First-principles data

[r2SCAN+rVV10] monoclinic HgSn₂Br₄ (Cc): computed spin-orbit-corrected direct band-gap energy = 1.63 eV
[r2SCAN+rVV10] Tl2PbCeSe4 (P2/m): computed spin-orbit-corrected direct band-gap energy = 0.16 eV
[r2SCAN+rVV10] rhombohedral Ir(SH)S (R3m): computed spin-orbit-corrected direct band-gap energy = 1.64 eV
[r2SCAN+rVV10] orthorhombic CsTlAg₂Br₄ (I222): computed spin-orbit-corrected direct band-gap energy = 2.71 eV